Crystal	System	Theory	Remark	Result
sodium interstitial in amorphous TaN	relaxation started from the biggest holes in the network, averaged over sites	r²SCAN	this method missed its lab check; a learned potential made the glass; an estimate, as the glass settled further at some sites; single hops understate the barrier to diffusion	E_sol(TS) of the lowest-barrier hop, ref. bulk Na 2.75 eV
molybdenum interstitial in amorphous Ti37Al27C36	relaxation started from the biggest holes in the network, averaged over sites	r²SCAN	this method missed its lab check; a learned potential made the glass; an estimate, as the glass settled further at some sites; single hops understate the barrier to diffusion	E_sol(TS) of the lowest-barrier hop, ref. bulk Mo 1.96 eV
zirconium interstitial in amorphous TaC	relaxation started from the biggest holes in the network, averaged over sites	PBEsol on r2SCAN geometries	the same calculation in r2SCAN missed its lab check; a learned potential made the glass; an estimate, as the glass settled further at some sites; the glass settled further at some sites; single hops understate the barrier to diffusion	E_sol(TS) of the lowest-barrier hop, ref. bulk Zr 0.31 eV
lanthanum interstitial in amorphous Ni60Nb40	relaxation started from the biggest holes in the network, averaged over sites	PBEsol on r2SCAN geometries	not checked against measurements; a learned potential made the glass; other atoms move most in some hops	E_sol(TS) of the lowest-barrier hop, ref. bulk La 3.61 eV
germanium interstitial in amorphous Ta40W35Si25	relaxation started from the biggest holes in the network, averaged over sites	PBEsol on r2SCAN geometries	the same calculation in r2SCAN missed its lab check; a learned potential made the glass; an estimate, as the glass settled further at some sites; the glass settled further at some sites; single hops understate the barrier to diffusion	E_sol(TS) of the lowest-barrier hop, ref. bulk Ge 1.95 eV
yttrium interstitial in amorphous TaN	relaxation started from the biggest holes in the network, averaged over sites	r²SCAN	this method missed its lab check; a learned potential made the glass; an estimate, as the glass settled further at some sites; single hops understate the barrier to diffusion	E_sol(TS) of the lowest-barrier hop, ref. bulk Y 1.90 eV
an extra Bi atom in amorphous Ni60Nb40	relaxed from the largest voids, mean over sites	RPBE on r2SCAN geometries	not checked against measurements; a learned potential made the glass; some hops end in hardly any well	E_sol(TS) of the lowest-barrier hop, ref. bulk Bi 3.33 eV
V atom inserted into amorphous Ru50Ti50	relaxation started from the biggest holes in the network, averaged over sites	RPBE on r2SCAN geometries	not checked against measurements; a learned potential made the glass; other atoms move most in some hops	E_sol(TS) of the lowest-barrier hop, ref. bulk V 1.25 eV